Calculated properties

MACE-MPA-0 (machine-learned potential) predicts that the (110) surface of V4Mo4Cr [I4/mmm] (19.2 Å film) has a surface energy of 2.8 J/m2.
GGA-PBEsol predicts that the MoCo3Al2 (110) surface [P4/mmm] (9.7 Å thick film) has a surface energy of 2.7 J/m2.